DFT results

formula & symmetry & case & functional & remark & result \\
\hline
V4CN3 & Pm-3m & -3.6% uniaxial strain along [001], other dimensions held & GGA-PBEsol & doubtful & energy relative to the unstrained structure 30.04 meV per atom \\
GaAlNAs & P3m1, no. 156 & uniaxial strain ∥ [11̄00]: +1.5% & PET-OMat-S (machine-learned potential) & - & atomic volume 17.2 Å³/atom \\
Ti₃Ru₅RhAl₃ & P4mm, no. 99 & - & PET-OMat-S (machine-learned potential) & - & E_form -0.77 eV per atom \\
Ga₂Al₂N₃As & Pm, no. 6 & - & GGA-PBEsol & - & DOS within ~0.2 eV of E_F 0.067 states/eV per atom \\
CPb₃ & P4̄m2, no. 115 & (001) plane strained biaxially by +2% & GGA-PBE & - & DOS within ~0.2 eV of E_F 0.561 states/eV per atom; average electron speed at the Fermi level 6.405 10⁵ m/s; mean in-plane normal stress in the tension-positive convention 1.075 GPa \\
Mg2SnGeN4 & Pc & +2% uniaxial strain along [001] & GGA-PBEsol & - & maximum first-shell bond length around magnesium 2.135 angstrom; mean lateral strain ε_lat -0.553 % \\
Fe₃Ni₅ & Pmm2, no. 25 & (001) plane strained biaxially by -0.5% & DFT-LDA & - & DOS within ~0.2 eV of E_F 1.025 states/eV per atom; spin polarization P close to the Fermi level -62.58 %; largest atomic spin magnetic moment 2.573 μ_B \\
L12 HfRh₃ & - & (001) plane strained biaxially by -2.4% & r²SCAN & - & DOS within ~0.2 eV of E_F 0.823 states/eV per atom; average electron speed at the Fermi level 4.612 10⁵ m/s; energy relative to the unstrained structure 20.83 meV per atom; mean in-plane normal stress in the tension-positive convention -9.567 GPa \\
InScN2 & P3m1 & - & GGA-PBE & doubtful & hole conductivity effective mass (directional harmonic mean) 0.582 m_0 \\
Sn₂HfTiO₆ & Pmm2, no. 25 & - & GGA-PBE & - & E_form -2.40 eV per atom \\
rutile GeO2 & P42/mnm & +1% biaxial strain in the (001) plane, other dimensions held & PET-OMAD-S (machine-learned potential) & - & energy relative to the unstrained structure 2.608 meV per atom; mean in-plane normal stress in the tension-positive convention 4.292 GPa \\
VW3 & Cmmm & +1.6% biaxial strain in the (010) plane & r²SCAN & - & atomic volume 15.5 Å³/atom \\